With RPBE ΔSCF on r2SCAN+rVV10 geometries, we obtain for a Si atom (in H4NSi3; bonded to H and N, and to O and 2 Ru of the surface; one of 2 alike) of reacted trisilylamine (split into H4NSi3 (on O and Ru) and 5 × H (on Ru)) on (2×2)-O/Ru(0001) (0.25 ML, hcp hollow) (coverage 0.99 × 10¹⁴ cm⁻²) (remark: not checked against measurements; other products may be lower) a core-level Si 2p3/2 binding-energy shift (relative to Si bonded to 3 H and N in gaseous SiH3(NSi2H6), after adding the adsorbate-free surface's work function) of -1.12 eV. Calculations on the reaction Rh(CH2CHCH2)(CO)* → Rh(CO)* + CH2CHCH2* on Si-terminated MnP-type RhSi(011) (axes b < a < c) with RPBE//rev-vdW-DF2 (remark: only an estimate, as no saddle converged) yield an activation barrier from the adsorbed reactant of 0.36 eV. With r2SCAN on r2SCAN+rVV10 geometries, we obtain for the reaction Si-CH3 + HBr → Si-Br + CH4 of one molecule with one Si-CH3 bond in organosilicate glass (SiCOH) with two methyl groups to three Si (modelled as Si27C18O45H54) (at one 1.85 Å bond picked as typical, with the attacked Si bonded to 3 O and 1 C, and the leaving C to 3 H and 1 Si at angles of 108°, 112° and 113° to the bond) (remark: the same calculation in r2SCAN+rVV10 missed its lab check on reaction energies; the glass is a bond-switching model) a reaction energy (from the free gas and the empty glass, with the by-product removed to the gas, negative if favourable) of -0.97 eV. With optB88-vdW//r2SCAN+rVV10, we obtain for the reaction pyridine → C5H4N* + H* (by C-H scission) on clean Mo(110) surface (1.12 nm² surface unit cell) (remark: not checked against measurements) a reaction energy (from the separated reactants to the adsorbed products) of -2.74 eV. Calculations on the splitting of surface-bound CH3NH into surface-bound CH3N and one hydrogen adatom on the (001) face of beta-Mo2N terminated by molybdenum and nitrogen with rev-vdW-DF2 yield a N-H distance in the transition state (breaking bond) of 1.34 Å, a magnitude of the transition state's imaginary frequency (rigid slab) of 988 cm-1, a net Bader charge on the adsorbate in the transition state of -0.74 e and a zero-point correction to the forward barrier of -0.16 eV. With r²SCAN, we obtain for the 36 Zn atoms in amorphous indium gallium zinc oxide with an atomic ratio of In:Ga:Zn = 2:1:3 (defect-free, melt-quenched sample 2) (remark: not checked against measurements; a learned potential made the glass) a standard deviation over atoms of the initial-state Zn 1s shift of 0.26 eV, a lowest initial-state Zn 1s binding-energy shift (relative to their mean) of -0.48 eV and a highest initial-state Zn 1s binding-energy shift (relative to their mean) of 0.80 eV. Calculations on the gas-phase reaction SiI3OH → SiI2OH + I with rev-vdW-DF2//PBE0-D3(BJ) (remark: not checked against measurements) yield a reaction enthalpy at 298 K of 267.9 kJ/mol. Calculations on the band of the N-H stretch of NH bonded to two Si (one mode per cell) at the reacting site after the step N-H* + MoCl5 → N-MoCl4* + HCl on β-Si3N4(0001) with NH2 and NH coverages of 6.0 and 6.0 nm⁻² (1.5 nm² supercell) with r2SCAN+rVV10 (remark: not checked against measurements; the product may have lower forms) yield an infrared intensity (per cell, field normal to the surface) of 27 km/mol. Calculations on HfI4 adsorbed on amorphous Al2O3 with 7.2 OH/nm² (1.11 nm² surface unit cell) with r2SCAN+rVV10 (remark: includes a surface proton's move; one patch of a glass that a learned potential made; the slab has a lower form) yield a shortest distance from the molecule's Hf to the surface's O of 2.14 Å, a shortest distance from the molecule's I to the surface's Al of 2.82 Å, an elongation of the molecule's most stretched Hf-I bond on adsorption of 10 % and a net Bader charge of the adsorbed molecule of -0.02 e. With LDA, we obtain for polar orthorhombic (Pca21) ZrO2 with Sc on 6.25% of the cation sites and compensating vacancies on 1.56% of the O sites ((111) film at -2% biaxial strain, one quasi-random Zr30Sc2O63 cell) (remark: not checked against measurements) a mean static permittivity (at fixed strain) of 23.7, a static permittivity normal to the film (at fixed strain) of 24.1, a mean optical permittivity of 5.45, a static permittivity along the long axis a (at fixed strain) of 20.1, a static permittivity along b (at fixed strain) of 24.4 and a static permittivity along the polar axis c (at fixed strain) of 26.5. With r2SCAN on r2SCAN+rVV10 geometries, we obtain for a Si atom (bonded to 2 N and 2 C) of intact adsorbed SiMe2(NMe2)2 on clean Ir(111) surface (coverage 0.98 × 10¹⁴ cm⁻²) a Bader charge of Si (ground state) of 2.88 e. Calculations on an O atom (neighbours Ga at 1.89 Å (which has 4 O), Zn at 1.98 Å (4 O), Zn at 2.15 Å (5 O); H at 2.23 Å; 2.23 Å from the defect) with the most spin in its sphere at interstitial H (charge 0; as H on metal; nearest metals Zn at 1.7 Å, Ga at 2.2 Å, Zn at 2.8 Å, Ga at 2.8 Å and Ga at 3.0 Å) in amorphous InGaZnO4 with HSE06 on r2SCAN geometries (remark: a learned potential made the glass; this form is never the stable one in HSE06) yield an isotropic ¹⁷O hyperfine coupling of -42.0 MHz, a principal ¹⁷O hyperfine value (smallest in size) of 3.0 MHz, a principal ¹⁷O hyperfine value (middle in size) of 3.0 MHz and a principal ¹⁷O hyperfine value (largest in size) of -133 MHz.